Simulation summary

Formula, Theory, Remark, Result
reaction Hf(MeCp)2* → Hf(cyclo[C(CH2)CHCHCHCH])(MeCp)* + H* on Hf/N-terminated HfN(100), harmonic transition-state theory on rev-vdW-DF2, "this method missed its lab check on barriers; an adsorbate's ring lies on the surface, and has nearly left its metal; the barrier may be too low, as DFT didn't follow the whole path", "log₁₀(k_−1/s⁻¹), reverse step, per site with θ = 1 for each reacting adsorbate, T = 300 °C -1.0"
"elimination of the cyclopentadienyl ligand from surface-bound Al(N(CH₃)₂)2(cyclopentadienyl), leaving Al(N(CH₃)₂)2* and cyclopentadienyl* on the Al-terminated (100) face of NiAl", harmonic transition-state theory on RPBE//rev-vdW-DF2, -, "log₁₀(k_−1/s⁻¹), reverse step, per site with θ = 1 for each reacting adsorbate, T = 300 °C 2.2; log10 of the reactive sticking probability at 300 °C 0.0"